Calculated properties

## formation of NH2NH* and H* from N2H4* on the Ru(10-15) slab with Cp preadsorbed at a surface density of 1.8 nm⁻², slab area 1.69 × 10⁻¹⁴ cm² per cell
optB88-vdW//rev-vdW-DF2 results
remark: the same calculation in rev-vdW-DF2 missed its lab check on clean surfaces' barriers; any barrier to entering the layer is left out
energy of the transition state relative to the gas-phase reactant: -1.02 eV

## reaction Mo((CH3)3CN)2(N(CH3)2)2* → Mo(CH3C(CH2)(CH3)N)((CH3)3CN)(N(CH3)2)2* + H* on Mo(321) precovered with 1.8 (CH3)3CN per nm², slab area 1.67 × 10⁻¹⁴ cm² per cell
optB88-vdW//rev-vdW-DF2 results
remark: the same calculation in rev-vdW-DF2 missed its lab check on clean surfaces' barriers
energy of the transition state relative to the gas-phase reactant: -3.19 eV
energy of the transition state less that on the clean surface, both relative to the gas: 0.86 eV

## Rh(Me-amd)(CO)2(ads) → Rh(CH3NC(CH3)NCH2)(CO)2(ads) + H(ads) on the Rh(111) surface precovered with 10.2 Si atoms per nm², 1.57 nm² cell, Me-amd: N,N'-dimethylacetamidinate
optB88-vdW//rev-vdW-DF2 results
remark: the same calculation in rev-vdW-DF2 missed its lab check on clean surfaces' barriers
energy of the transition state relative to the gas-phase reactant: -2.07 eV

## the reaction Ir(C2H4)2(acac)* → Ir(C2H4)(acac)* + C2H4* on Ir(111) precovered with 7.4 O per nm², 1.61 nm² cell, acac: acetylacetonate
RPBE//rev-vdW-DF2 results
remark: any barrier to entering the layer is left out
energy of the transition state relative to the gas-phase reactant: 2.43 eV

## dissociation of Co(CH2CHCH2)(CO)3* into Co(CH2CHCH2)(CO)2* and CO* on the Si-terminated CoSi2(111) slab precovered by N(CH3)2 at 2.7 per nm², slab area 1.49 × 10⁻¹⁴ cm² per cell
optB88-vdW//rev-vdW-DF2 results
remark: the same calculation in rev-vdW-DF2 missed its lab check on clean surfaces' barriers; the path may rise further; any barrier to entering the layer is left out; only an estimate, as no saddle converged
energy of the transition state relative to the gas-phase reactant: -0.55 eV

## the reaction Ti(CH3)2Cp2* → Ti(CH2)(CH3)Cp2* + H* on Si-terminated C54-TiSi2(111) precovered with 5.5 I per nm², 1.82 nm² cell
optB88-vdW//rev-vdW-DF2 results
remark: the same calculation in rev-vdW-DF2 missed its lab check on clean surfaces' barriers; the layer rearranges into a higher form than its reference, and a lower one may exist
energy of the transition state relative to the gas-phase reactant: 0.72 eV
energy of the transition state less that on the clean surface, both relative to the gas: 0.90 eV